formula  system  functional  remark  result
a shorted capacitor of tetragonal (P4mm) BaTiO3 (001) between TiC(001) electrodes  17 cation planes thick, ending in BaO, rock-salt TiC strained to fit the film, abrupt single-domain model  r²SCAN+rVV10  not checked against measurements  minimum principal strain of the electrode matched to the film (tensile positive) -8.2 %; maximum in-plane principal strain applied to the electrode to match the film (positive for tension) -8.2 %
gaseous In(iPr-amd)2Cl  from the crystal with space group C2/c, 2 formula units per primitive cell  rev-vdW-DF2  -  dipole moment magnitude 5.13 D; lowest ω_harm 25 1/cm; mean r(In–Cl) 2.405 Å; mean r(In–N) 2.237 Å